compound & space group & system & theory & computed VBM–CBM gap [eV] \\
\hline
ordered AlAs$_{0.5}$Sb$_{0.5}$ & P$\bar{4}$m2 & +1% uniaxial deformation along [110] & GLLB-SC & 1.44 \\